Crystal  Symmetry  Case  Method  Remark  Result
CuSnSb  P3m1, #156  -  SevenNet-l3i5 (machine-learned potential)  -  formation enthalpy 0.07 eV atom⁻¹
Zr₅Mo  P4/mmm, #123  -  MACE-MPA-0 (machine-learned potential)  without LO-TO splitting  highest optical phonon frequency at Γ 142 cm⁻¹
Sc₆RuTe₂  P31m, #157  -  r2SCAN+SOC  -  average DOS within approximately ±0.4 eV of the Fermi level 0.897 states/eV per atom
delafossite PdCoO2  R-3m  Ca substituting for Pd, 1 in 7  r²SCAN  -  unit-cell edge length a 2.844 Å; c-axis lattice parameter 17.97 Å; average of the 2 shortest interatomic distances from the doping site 2.145 Å; relative change in volume per atom 2.579 %
InGa₄AlP₆  Pmm2, #25  neutral aluminum-on-gallium antisite (site 4 of 4), 24-atom cell, from the pure elements  r²SCAN  -  E_f -0.44 eV
Ti₄N  Pm-3m, #221  -  PBEsol  -  formation enthalpy -0.83 eV atom⁻¹
VCrFeGa  F-43m, #216  -  PBEsol  doubtful  average DOS within approximately ±0.4 eV of the Fermi level 0.740 states/eV per atom; spin polarisation of the electronic states near the Fermi level -66.88 %; maximum site-projected spin moment 1.594 μ_B
MgNiO₃  R-3, #148  -  MACE-MPA-0 (machine-learned potential)  -  bulk modulus B 155 GPa
Zn₃SeTe₂(010)  Cc, #9  12.6 Å film  HSE06  -  E_surf 0.31 J/m²
ZrNi12  C2/m  Au substituting for Ni (12-fold site), 1 in 24  HSE06  -  average DOS within approximately ±0.4 eV of the Fermi level 0.296 states/eV per atom; spin polarisation of the electronic states near the Fermi level -5.46 %; net spin magnetisation per cell 17.53 μ_B; maximum site-projected spin moment 0.924 μ_B
Sc2Mn2Ga2C  C2/m  -  PBEsol+DMFT  -  largest local d moment surviving at long times in the paramagnet 0.600 μ_B; largest instantaneous d-shell moment m_inst 2.082 μ_B; quasiparticle mass renormalisation 1.537
TlHClBr  Cm  (010) surface, 7.5 Å film  HLE17  -  conduction band minimum below the vacuum level 3.08 eV